Within r²SCAN, aluminum replacing tin (AlSn) in SrLaFeSnO6 in Pc, monoclinic (1 in 4) (remark: not the ground state) is found to have an a-axis length of 5.606 Å, a unit cell dimension b of 5.595 Å, a c lattice constant of 9.676 Å, an average distance from the dopant site to its 6 nearest neighbors of 1.944 Å and a volumetric strain based on volume per atom of -3.225 %.
Within r²SCAN, a neutral sulfur monovacancy (VS) (next to 2 Ta and 1 W) in a sheet of TaWS2Se2 (36-atom cell) is found to have a thickness between the outermost atoms of 3.478 Å, a mean radial displacement of the defect's first coordination shell (positive outward) of -0.090 Å and a largest displacement of a host atom of 0.192 Å.
A neutral nickel monovacancy (VNi) (next to 12 Ni) in CoNi3 in P-6m2, hexagonal (36-atom cell) was studied in r²SCAN (remark: doubtful), where its net spin magnetization integrated over the cell equals 34.62 Bohr magnetons.
Within r2SCAN+rVV10, Ti2Co2In in P4/mbm, tetragonal (remark: doubtful: it includes the strain energy of another functional's geometry) is found to have a formation energy of -0.27 eV per atom.
The (101) facet of RhPt5Pd4 in P4/mmm, tetragonal (10.9 Å film) was studied in HSE (remark: doubtful: it includes the strain energy of another functional's geometry), where its surface energy σ equals 1.83 J/m2.
Within BLYP, Ti5Sn3 in P6_3/mcm, hexagonal is found to have a density of states N(E) averaged over approximately E_F ± 0.4 eV of 0.969 states/eV per atom.
Within HSEsol, the (001) surface of WMoIrAg in Pmma (9.8 Å film) is found to have a density of states N(E) averaged over approximately E_F ± 0.2 eV of 0.730 states/eV per atom.
A neutral hafnium monovacancy (VHf) in Hf2IrAl3 in R-3m, rhombohedral (24-atom cell, from the pure elements) was studied in r²SCAN, where its energy of formation equals 3.24 eV.
A (100) film of PdAu4In (about 9 Å thick (on the ordered crystal's own axes), with Cu for the outermost Au) was studied in MGGAC (remark: doubtful: the run may have ended in a false, metastable or unconverged electronic or spin state), where its work function equals 4.65 eV.
Within GGA-PBEsol, the (010) facet of ordered Mg0.5Cd0.25Zn0.25Se in Cm, monoclinic (4.2 Å film) is found to have a surface energy σ of 0.35 J/m2.
Au5AgGa2 in I4/mcm was studied in MS-PBEl, where its density of states N(E) averaged over approximately E_F ± 0.4 eV equals 0.251 states/eV per atom.
Within GGA-PBEsol, the (010) facet of Ag4CuIn in Amm2, orthorhombic (7.4 Å film) is found to have a surface energy σ of 1.00 J/m2.